Calculated properties

- pair of neutral Cl and Pd atoms in vacuum, lowest electronic state found, head-on collision, by centre-of-mass energy: scalar-relativistic Hartree-Fock (remark: not checked against measurements) distance of closest approach (at 1000 eV) 0.562 Å, distance of closest approach (at 3000 eV) 0.3839 Å
- columbium (Nb) (#229), freestanding 1.15-nm-thick (111)-oriented thin film, 12 atomic layers: PBEsol on rescaled r2SCAN geometries (remark: functionals differ widely on its moments) largest atomic magnetic moment 0.00 μB
- gas-phase electron-impact dissociative ionization HCS + e⁻ → S⁺ + CH + 2e⁻: PBE0-D3(BJ)//ωB97X-D3(BJ) (remark: not checked against measurements) thermochemical threshold energy at 0 K 16.57 eV
- an interstitial O2 molecule in amorphous In-Ga-Zn oxide (In:Ga:Zn = 4:1:1), at a site beside a void where it rests at charge 0 as a triplet O2 molecule, with O bonded to no metal, and O bonded to no metal, Fermi level at the conduction band minimum, against O2 gas: DD-PBE0 (remark: a learned potential made the glass; not checked against measurements, and a related check on crystals missed; without dispersion; one site in one model) formation energy (charge 0) 0.65 eV, formation energy (charge -1) -0.25 eV, formation energy (charge -2) -0.40 eV
- the gas-phase silylation Si(CH3)3(N(CH3)2) + Si2H6 → CH3N(CH3)Si(CH3)2SiH3 + SiH3CH3: ωB97X-D3(BJ) reaction entropy at 298 K and 1 bar 4.7 J/(mol K), zero-point contribution to the reaction enthalpy 0.8 kJ/mol
- the reaction SiHI3* → SiHI2* + I* on Ru/Si-terminated CsCl-type RuSi(110): r2SCAN+rVV10//rev-vdW-DF2 (remark: the same calculation in rev-vdW-DF2 missed its lab check; it probably has a faster way to split; DFT didn't follow the whole path) activation barrier from the adsorbed reactant 0.07 eV, energy of the transition state relative to the gas-phase reactant -1.18 eV
- Ru(0001), with a quarter layer of O in hcp hollows (2×2), Si atom (bonded to 3 H and N; Si-N 1.78 Å) of intact adsorbed trisilylamine, coverage 0.99 per nm²: PBEsol ΔSCF on r2SCAN+rVV10 geometries (remark: not checked against measurements; at best metastable, as a reacted form is lower) core-level Si 2p3/2 binding-energy shift (relative to Si bonded to 3 H and N in gaseous SiH3(NSi2H6), after adding the adsorbate-free surface's work function) -0.86 eV
- bare β-Ga2O3(010), reaction Ga* + CF3COOH(g) → Ga(CF3COO)* + H* (on O) at a top Ga atom (originally bonded to 3 O), 1.37 nm² cell: rev-vdW-DF2//r2SCAN+rVV10 (remark: not checked against measurements; the surface is metastable, as it has a lower form) reaction energy of the ligand's uptake -3.01 eV
- Al0.75Sc0.25N:Mg (layered hexagonal, planarity enforced, Mg = 18.8% of cations, compensating V_N = 6.25% of N sites), stress-free, one quasi-random Al27Sc12Mg9N45 cell: HSE06 on r2SCAN+rVV10 geometries (remark: this method missed its lab check) computed band gap (counting any defect levels) 1.67 eV
- reaction Mo((CH3)3CN)2(NH)* → Mo((CH3)3CN)(NH)* + (CH3)3CN* on Mo/N-terminated β-Mo2N(001): rev-vdW-DF2 (remark: the program warned about an electronic state) Mo-N distance in the transition state (breaking bond) 2.73 Å, magnitude of the transition state's imaginary frequency (rigid slab) 106 cm-1, net Bader charge on the adsorbate in the transition state -1.46 e, zero-point correction to the forward barrier -0.07 eV
- HCl(ads) → Cl(ads) + H(ads) on Ir(111) with 6.8 Cl atoms per nm² preadsorbed, 1.03 nm² cell: rev-vdW-DF2 (remark: this method missed its lab check on clean surfaces' barriers; any barrier to entering the layer is left out) energy of the transition state relative to the gas-phase reactant -0.24 eV
- aqueous conversion of [NbO(C2O4)(OH)(H2O)2] (distorted octahedral, singlet, ligand bound by 2 carboxyl O) to [NbO(C2HO4)(OH)2(H2O)2] (octahedral, singlet, ligand bound by 1 carboxyl O, protonated at carboxyl O), balanced by liquid water; ligand, in any protonation state: oxalate: LC-ωPBE-D3(BJ)/SMD//B3LYP-D4 with no outer waters (remark: not checked against measurements) standard Gibbs energy change at 25 °C 20.5 kJ/mol
- nickel monoaluminide (NiAl) (#221), freestanding 0.61-nm-thick (110)-oriented thin film, 3 atomic layers, with 8.6 O atoms/nm² adsorbed in an ordered layer on the top face: r²SCAN (remark: not checked against measurements) adsorption energy per O atom (against ½ O2, negative if bound, without zero-point energy) -3.72 eV
- gaseous Au2(C10H17N2)2 (C10H17N2 has SMILES CC1(C)CC2CC(C)(C)[N-]C2=N1), from the crystal with space group Pbca, 4 formula units per primitive cell: rev-vdW-DF2 dipole moment 0.00 D, mean Au-N bond length 2.023 Å, mean bridged Au-Au distance 2.866 Å
- reaction Si(CH3)3(OC(CF3)(CHC(CF3)(O)))* → hfac* + Si(CH3)3* on Cu(111), hfac: hexafluoroacetylacetonate: rev-vdW-DF2 Si-O distance in the transition state (breaking bond) 2.22 Å, magnitude of the transition state's imaginary frequency (rigid slab) 180 cm-1, net Bader charge on the adsorbate in the transition state -1.01 e, zero-point correction to the forward barrier -0.04 eV
- gaseous BEt2Cl, name: chlorodiethylborane: CCSD(T)//ωB97X-D3(BJ) (remark: not checked against measurements; the ion is at best metastable) adiabatic electron affinity -0.31 eV, anion vertical detachment energy 0.53 eV
- indium gallium zinc oxide (InGaZnO4) (#10), complex of antisite zinc on the gallium sublattice and a hydrogen interstitial (Zn_Ga–H_i), Ga and Zn ordered in rows, charge +1, spin 1/2, about C1 symmetry, nucleus: H with 1 O at 0.97 Å, part of the defect, 3.55 Å from the atom with the most spin: HSE principal ¹H hyperfine value (smallest in size) -1.12 MHz, principal ¹H hyperfine value (middle in size) -1.56 MHz, principal ¹H hyperfine value (largest in size) 2.62 MHz
- bare Ru(0001) versus hydroxylated monoclinic ZrO2(-111), with 4.5 bridging OH per nm², initial uptake of bis(2,4-dimethylpentadienyl)ruthenium with no inhibitor, precursor at 10 Pa: transition-state theory on rev-vdW-DF2//r2SCAN+rVV10 (no better than guessing on published processes) (remark: this method missed its lab check on sticking probabilities; first steps on ideal surfaces, not a film's selectivity; this approach missed its lab check on selectivity; uptake on Ru(0001) may be too high; uptake on ZrO2 may be too high) log10 of the uptake rate on Ru(0001) over that on ZrO2 (150 °C) 11.5, log10 of the uptake rate on Ru(0001) over that on ZrO2 (250 °C) 10.4, log10 of the uptake rate on Ru(0001) over that on ZrO2 (350 °C) 9.5
- rhodium aluminide (RhAl) (#221), Cl_i migration: r²SCAN (remark: not checked against measurements; the small cell strains the interstitial, raising its energy; the small cell strains the saddle, raising its energy) migration barrier for diffusion in three dimensions (without zero-point energy) 0.40 eV, migration barrier for diffusion in three dimensions (with zero-point energy) 0.38 eV
- reaction Ta(N(CH3)2)5(g) + 2/3 Si3H8(g) → TaSi2(s) + 5 CH3NCH2(g) + 31/6 H2(g): rev-vdW-DF2 (remark: this method missed its lab check, putting depositions too far uphill) electronic reaction energy 5.12 eV, reaction free energy with each gas at 1 bar (200 °C) -1.49 eV, reaction free energy with each gas at 1 bar (300 °C) -2.66 eV, reaction free energy with each gas at 1 bar (400 °C) -3.84 eV
- splitting of chemisorbed COOH into adsorbed CO2 and a hydrogen adatom on Si-terminated WSi2(112) with the tetragonal structure: rev-vdW-DF2 (remark: not checked against measurements) reaction energy (each species adsorbed separately) -0.87 eV
- gas-phase reaction SiF(CH3)3 → SiF(CH2)(CH3)2 + H: r2SCAN-D4//PBE0-D3(BJ) (remark: not checked against measurements) reaction enthalpy at 298 K 407.2 kJ/mol
- hydroxylated α-cristobalite SiO2(101) (single silanols, 4.9 OH/nm²), F atom (bonded to Al; accepting 2 H bonds from O) of intact adsorbed AlMe2F, coverage 0.61 per nm²: r2SCAN+rVV10 bond length F-Al 1.74 Å, shortest hydrogen-bond length from H to its acceptor (accepted from O) 1.68 Å, height above the adsorbate-free surface's top heavy atom 1.0 Å
- Al-doped m-Hf0.5Zr0.5O2 (P21/c), 6.25 cat% Al, with 1.56% compensating O vacancies, clamped to the polar phase's (001) plane at 0% biaxial strain, in its own lowest orientation, one quasi-random Hf15Zr15Al2O63 cell: r2SCAN+rVV10 density 7.755 g/cm³, effective polar phonon frequency 348 cm-1
- ruthenium monoaluminide (RuAl) (#221), aluminum atoms randomly occupying ruthenium lattice sites, 11.8 per 100 lattice sites, or 24% of the Ru sites, atoms at rest, averaged over directions: r2SCAN + Kubo-Greenwood on PBEsol geometries (remark: not checked against measurements) residual resistivity 124 μΩ cm, residual resistivity per defect concentration 11 μΩ cm per % of sites
- amorphous MgSiO3, reaction Si-O + H2O → Si-OH + H-O of one molecule with one Si-O bond, at one 1.6 Å bond picked for a low transition state, with the attacked Si bonded to 4 O, and the leaving O to 1 Si and 3 Mg at angles of 116°, 118° and 139° to the bond: r2SCAN on r2SCAN+rVV10 geometries (remark: barely checked against measurements; a learned potential made the glass; other bonds change too; probably about 0.2 eV too low, to judge by coupled cluster on molecules; the search is unsure in glasses with a metal; includes the molecule's move from another atom, where it may react more easily; the attacked bond doesn't fully break) activation barrier (from the molecule's lowest state beside the bond) 1.25 eV
- zinc blende gallium monoarsenide (#216), complex of a nitrogen substitutional on arsenic and a silicon substitutional on gallium (N_As–Si_Ga), charge -1: r²SCAN (remark: such values missed their lab check; one k-point can split like atoms by about 0.3 eV) initial-state As 3d binding-energy shift from the perfect crystal (mean over 2 atoms 2.7 Å from the defect's centre) -0.08 eV, initial-state As 3d binding-energy shift from the perfect crystal (one atom 2.9 Å from the defect's centre) -0.90 eV, initial-state As 3d binding-energy shift from the perfect crystal (mean over 2 atoms 4.2 Å from the defect's centre) -0.32 eV, initial-state As 3d binding-energy shift from the perfect crystal (mean over 2 atoms 4.4 Å from the defect's centre) -0.29 eV
- SrPd5 (P6/mmm): HSE (remark: not checked against measurements; this method has a lower state, which isn't used) Fermi surface area summed over both spins 27.0 Å⁻², mean Fermi velocity 5.74 ×10⁵ m/s, density of states at the Fermi level 0.673 states/(eV atom)
- unsupported (011) nanosheet comprising 8 cationic layers of m-HfO2 (P21/c), in-plane lattice relaxed, with areas as cut, bare: LDA on r2SCAN+rVV10 geometries (remark: not checked against measurements) surface energy (mean of both faces) 1.81 J/m², energy relative to the bulk monoclinic (P21/c) phase 526.2 meV per cation, magnitude of the difference between its faces' vacuum levels 0.01 eV
- amorphous indium gallium zinc oxide with an atomic ratio of In:Ga:Zn = 3:1:1, O atom (bonded to 3 In at 2.09 to 2.14 Å), defect-free, quenched sample 4: LAK on r2SCAN geometries (remark: such values missed their lab check; a learned potential made the glass) quadrupole coupling C_Q of ¹⁷O 5.27 MHz
- gas-phase reaction Co(CO)3(NO) → Co(CO)2(NO) + CO: a collision-limit estimate on PBE0-D3(BJ) (remark: not checked against measurements; the functionals disagree widely) log10 of an upper bound on the high-pressure rate constant in s⁻¹ (200 °C) 2.9, log10 of an upper bound on the high-pressure rate constant in s⁻¹ (300 °C) 5.7, log10 of an upper bound on the high-pressure rate constant in s⁻¹ (400 °C) 7.6
- fluorinated wurtzite ZnO(0001), with 5.6 bridging F per nm², etch step *ZnF + HF(g) → *ZnF-F + H (on 1 O) (HF splitting its H-F bond), at a site with one O that starts bonded to Zn at 1.93, Zn at 1.93, Zn at 1.93 and Zn at 1.98 Å, 1.08 nm² cell: RPBE//r2SCAN+rVV10 (remark: not checked against measurements; the polar slab has an unscreened field) adsorption energy before reaction (negative if bound) -0.59 eV, reaction energy (from the separated reactants to the product) 0.17 eV